Simulation summary

Crystal & Case & Method & Remark & Ge-I distance at the transition state (a bond that the reaction forms) [Å] & Ge-H distance at the transition state (a bond that the reaction forms) [Å] & Iodine–hydrogen separation in the transition state for the bond that breaks [angstrom] & Scissile Ge–Ge bond length in the transition-state geometry [angstrom] \\
\hline
H-Ge(110) surface with each top Ge atom singly terminated & etch step (*Ge)(*GeH)GeI2 + HI(g) → (*Ge)GeI3 + *GeH2 (HI breaking the Ge-Ge chain bond; once the site has reacted with 1 HI), lateral cell size: 1.36 nm² & r2SCAN+rVV10 & other bonds change too; the saddle covers only a later part of the step & 4.01 & 1.78 & 1.93 & 3.34 \\